Calculated properties

diamond (carbon), C–Sn complex (C(i)–Sn(C)), charge -2, Cs symmetry, local vibrational mode: the highest of 6 found about its light atoms, mainly a stretch of C-C by DFT-r2SCAN (remark: the defect has a further local mode, which wasn't calculated) -> harmonic frequency 1872 cm-1, ω_harm (¹²C → ¹³C at the defect's C) 1830 cm-1, ω_harm (¹²C → ¹³C at one C 1.32 Å from defect C) 1847 cm-1
A-lanthanum oxide, H–Hf complex (H(i)–Hf(La)), charge +2, C1 symmetry, local vibrational mode: the highest of 3 found about its light atoms, mainly a stretch of O-H by PBEsol at r2SCAN's lattice (remark: rough, as the stretch pulls hard on its neighbours) -> harmonic frequency 2897 cm-1
bare Ru(0001), band of the symmetric W-F stretch of F bonded to W (one mode per cell) at the reacting site after the step WF5* → WF4* + F* (earlier: WF6 dissociates at its bond to F), 1.0 nm² cell by r2SCAN+rVV10 (remark: such values missed their lab check in r2SCAN+rVV10; the product may have lower forms) -> harmonic vibrational frequency 695 cm-1
gallium nitride, F–O complex (F(i)–O(N)), charge 0, Cs symmetry, local vibrational mode: the highest of 5, mostly of atoms other than the defect's O and F by RPBE at r2SCAN's lattice (remark: may lie within the host's longitudinal optical band) -> harmonic vibrational frequency (72-site supercell, single k-point) 780 cm-1
α-cristobalite SiO2(101) with 4.9 single silanols per nm², band of the symmetric C-H stretch of CH2 bonded to C and Mo (one mode per cell) at the reacting site after the step O-MoCl4* + BEt3 → O-MoEtCl3* + BEt2Cl (earlier: MoCl5 binds at O-H and loses Cl as HCl), 1.6 nm² cell by r2SCAN+rVV10 (remark: such values missed their lab check in r2SCAN+rVV10; the product may have lower forms) -> harmonic vibrational frequency 3083 cm-1, Morse-corrected vibrational frequency 2955 cm-1, harmonic frequency ω of the deuterated analog (D for H) 2235 cm-1
β-Si3N4(0001) functionalized with NH2 at 6.0/nm² and NH at 6.0/nm², band of the C-C stretch of CH bonded to two C and Ru (mixed with the bend of CH bonded to two C and Ru; 2 modes per cell) at the reacting site after the step N-H* + Ru(EtCp)(dmpd) → N-Ru(EtCp)* + Hdmpd (dmpd = 2,4-dimethylpentadienyl), cell area 1.5 nm² by r2SCAN+rVV10 (remark: such values missed their lab check in r2SCAN+rVV10; the product may have lower forms) -> intensity-weighted mean harmonic frequency 1380 cm-1, harmonic frequency ω of the deuterated analog (D for H) 1333 cm-1
rhombohedral LaAlO3 in R-3c, N on O's site next to Si on Al's site, charge +4, C1 symmetry, local vibrational mode: the 2nd highest of 5 found about its light atoms by RPBE at r2SCAN's lattice (remark: its lab check passed, but had no case like this) -> harmonic frequency 1002 cm-1
cubic boron arsenide, C–As complex (C(As)–As(B)), charge -1, C3v symmetry, local vibrational mode: the highest of 4, 2-fold degenerate by RPBE at r2SCAN's lattice (remark: the cell may be too small; may depend on the cell's size and k-points) -> harmonic frequency 859 cm-1
otherwise H-terminated Si(110), band of the Ge-Si stretch of SiH bonded to two Cl and Ge (one mode per cell) at the reacting site after the step SiH2Cl2(g) → SiHCl2* + H* (at two bonded surface atoms (bare Ge and bare Ge)), cell area 1.3 nm² by r2SCAN+rVV10 (remark: the product may have lower forms) -> harmonic vibrational frequency 331 cm-1, harmonic frequency ω of the deuterated analog (D for H) 319 cm-1
gallium phosphide, H–H complex (H(i)–H(i)), charge 0, D2d symmetry, local vibrational mode: the 3rd highest of 3, mainly a rattling of the whole H2 molecule by PBEsol at r2SCAN's lattice -> harmonic vibrational frequency (64-site supercell, single k-point) 646 cm-1
zinc selenide, H interstitial, charge -1, C2v symmetry, local vibrational mode: the 3rd highest of 3, a bend or wag of H across its bonds to Zn and Zn by DFT-r2SCAN (remark: the structure may be metastable in r2SCAN) -> harmonic frequency 751 cm-1, harmonic vibrational frequency (64-site supercell, single k-point) 759 cm-1, harmonic LVM frequency ω after D-for-H substitution at the defect 535 cm-1
gallium arsenide, N interstitial, charge 0, C2v symmetry, local vibrational mode: the 3rd highest of 3, mostly of atoms other than the defect's N by RPBE at r2SCAN's lattice (remark: may lie within the host's longitudinal optical band) -> harmonic vibrational frequency (64-site supercell, single k-point) 286 cm-1